First-principles data

With HSE06 on r²SCAN+rVV10 geometries, we obtain for a free-standing (011) film of 8 cation layers cut from polar orthorhombic (Pca21) HfO2 (polar axis c, with 2 × (F⁻ added on the positive face and O replaced by F on the negative face) per 37 Å² cell) (remark: not checked against measurements; it may have no barrier to the lower form; only metastable) an electron potential energy in vacuum outside the positive polar surface minus that outside the negative one of 0.40 eV.
Calculations on a free-standing (011) film of 8 cation layers cut from polar orthorhombic (Pca21) ZrO2 (polar axis c, with 1 × (NH2⁻ added on the positive face and H⁺ added on the negative face) per 38 Å² cell) with HSE06 on r²SCAN+rVV10 geometries (remark: not checked against measurements; sensitive to the arrangement of H) yield an electron potential energy in vacuum outside the positive polar surface minus that outside the negative one of 1.01 eV.
Calculations on a polar o-phase (Pca21) Hf0.5Zr0.5O2 (111) film with 2 layers of metal ions and vacuum on both sides (polar axis along c, alternating Hf and Zr planes, 4 H2O adsorbed per 45 Å² surface cell on each side) with PBEsol on r²SCAN+rVV10 geometries (remark: not checked against measurements; some molecules are loosely bound and turn easily; sensitive to the arrangement of H) yield an electron potential energy in vacuum outside the positive polar surface minus that outside the negative one of -0.22 eV.
With r²SCAN+rVV10, we obtain for free-standing wz-AlN(0001) (bulk space group P6_3mc, thickness of 6 cation layers) (2×2 lateral cell of 33 Å², positive face decorated with NH2⁻ and negative face with H⁺, 4 per face per cell) (remark: not checked against measurements; unsure, as the film's gap is nearly or fully closed in r2SCAN+rVV10; sensitive to the arrangement of H) an electron potential energy in vacuum outside the positive polar surface minus that outside the negative one of 2.48 eV.